Compound, Space group, Case, Method, Remark, Result
PuOF, P4/nmm, -, r²SCAN, doubtful: it includes the strain energy of another functional's geometry, heat of formation -3.85 eV/atom
hexagonal Ti4SnN2O, P-6m2, "neutral titanium vacancy (6-fold site), cell size N_atoms = 32", r²SCAN+SOC, -, mean density of states in a window of roughly ±0.4 eV centred on EF 0.518 states/eV per atom
tetragonal Rb2CdCl2Br2, I4/mmm, -, r²SCAN, -, lattice constant a 5.249 Å; length of lattice vector c 16.96 Å
triclinic Ge10Si5C, P1, "neutral germanium vacancy (site 5 of 10), 32-atom host supercell, chemical potentials taken from the elemental phases", r²SCAN, -, formation energy E_f 2.73 eV
tetragonal La2AgAl7, P4mm, "lead on the aluminum site (site 4 of 5), 1 out of 28", r²SCAN, -, mean density of states in a window of roughly ±0.4 eV centred on EF 0.367 states/eV per atom
cubic V6IrGe, Pm-3, "zinc on the germanium site, 1 out of 4", PET-OMAD-S (machine-learned potential), -, substitutional energy 1.56 eV
Fe2Pd8Al, C2/m, -, PBEsol, -, heat of formation -0.27 eV/atom
(101) tetragonal Ta5Rh4Pd surface, P4/mmm, t_film = 5.6 Å, HSE03, doubtful, mean density of states in a window of roughly ±0.2 eV centred on EF 0.715 states/eV per atom
(001) monoclinic Au3Ag2In2 surface, C2/m, t_film = 13.2 Å, LDA, -, work function Φ 4.19 eV
(001) orthorhombic LaRhSi2 surface, Cmcm, t_film = 4.2 Å, SOGGA, doubtful: it includes the strain energy of another functional's geometry, surface formation energy 1.59 J/m²
Cd2HgTe3, Imm2, "(100) surface, 9.2 Å film", HSE06, -, ionization potential 5.63 eV
Cs2GeCl4Br2, I4/mmm, "(101) surface, 11.9 Å film", AM05, -, ionization potential 5.93 eV
PdF4, Cmce, "sheet, 1 layer", r²SCAN+D3(BJ)-ATM, -, energy of cleavage 0.25 J/m²
tetragonal Y2Sc3, I4/mmm, "tantalum on the scandium site (next to 8 Sc and 4 Y), 1 out of 15", HSE06, -, mean density of states in a window of roughly ±0.4 eV centred on EF 1.243 states/eV per atom
hexagonal Ti2ZnN, P6_3/mmc, "sulfur on the nitrogen site, 1 out of 8", HSE06, doubtful: it includes the strain energy of another functional's geometry, substitutional energy 2.69 eV
trigonal Cd3HgZn2Te6, P3m1, -, LDA, -, calculated occupied-unoccupied gap 0.194 eV; calculated largest energy gap near the Fermi level 0.360 eV